Simulation summary

Crystal & Symmetry & Case & Method & Remark & Result \\
\hline
the gas-phase dissociation AlH2(nPr) → AlH(nPr) + H & - & - & ωB97M-V//ωB97X-D3(BJ) & not checked against measurements & bond dissociation energy at 0 K 3.65 eV \\
the aqueous equilibrium [Ge(H2PO4)(OH)3(H2O)] + H3PO4 ⇌ [Ge(H2PO4)2(OH)2(H2O)] + H2O & - & ligand, in any protonation state: phosphate & LC-ωPBE-D3(BJ)/SMD//B3LYP-D4 with no outer waters & not checked against measurements, and ωB97M-V/SMD's mean absolute error on binding constants is 8.1 log units & log K at 25 °C 1.1 \\
aluminum nitride & P6₃mc & single N vacancy at a mixed ⟨c+a⟩ TD, b = 1/3⟨11-23⟩, line direction [0001], slip plane (11̄00), lowest-energy core found, one defect every 10.0 Å along the line & HSE06 on r²SCAN geometries & the same calculation in r2SCAN missed its lab check in Si; may not be converged with the cell's size & binding energy to the dislocation (positive = attractive) at a Fermi level 1.35 eV above the VBM 3.92 eV; binding energy to the dislocation (positive = attractive) at a Fermi level 4.15 eV above the VBM 4.32 eV \\
gas-phase dissociative electron attachment e⁻ + SiMe2I → SiMe2⁻ + I & - & - & CCSD(T)//ωB97X-D3(BJ) & not checked against measurements & minimum energy thermochemically required for the reaction at 0 K 1.80 eV \\
NH* on Co/Si-terminated CoSi₂(110) & - & 1.21 nm² of surface per periodic cell & rev-vdW-DF2 & the surface itself rearranges; a structure isn't fully relaxed; may be far too high, as forms that rebuild the surface were set aside & work function at a coverage of 14.8 per nm² 2.60 eV; average Bader charge per adsorbate at a coverage of 14.8 nm⁻² -1.46 e \\
CH₃CH(CH₃)OH on the silicon-terminated (021) surface of C49-phase TiSi₂ (lattice parameters a < c < b) & - & - & rev-vdW-DF2 & - & vibrational zero-point energy change accompanying adsorption 0.03 eV; net QTAIM charge on the adsorbate -0.06 e; change in work function due to adsorption of one adsorbate per 1.36 nm² -0.80 eV; top harmonic vibrational frequency of the adsorbed species 3274 1/cm \\
gas-phase protolysis Pt(acac)2 + HCOOH → Pt(HCOO)(acac) + Hacac & - & Hacac: acetylacetone (enol), acac: acetylacetonate & r²SCAN-D4//ωB97X-D3(BJ) & the same calculation in ωB97M-V missed its lab check on transition metals' reaction enthalpies & molar reaction enthalpy ΔrH at T = 298 K 58.6 kJ/mol \\
α-aluminium oxide & - & Hg-for-Al substitution, charge -1, atom: Al with 6 O at 1.91 to 1.92 Å, 3.0 Å from the defect & HSE06 ΔSCF on r²SCAN geometries & such values missed their lab check, which had only other elements & Al 2p core-level binding energy shift from the defect-free crystal -0.71 eV \\